{"compound": "an intermediate of the gas-phase ligand exchange YCl3 + AlH3 → YHCl2 + AlH2Cl", "system": "singlet, with both the old and the new bonds", "method": "ωB97X-D3(BJ)", "entropy at 298 K and 1 bar relative to the separated reactants [J/(mol K)]": -137.1, "Y-Al distance (additional bond between the two reactants) [Å]": 3.18, "Y-Al Mayer bond order (additional bond between the two reactants)": 0.18, "total Hirshfeld charge on the first reactant's atoms [e]": 0.07}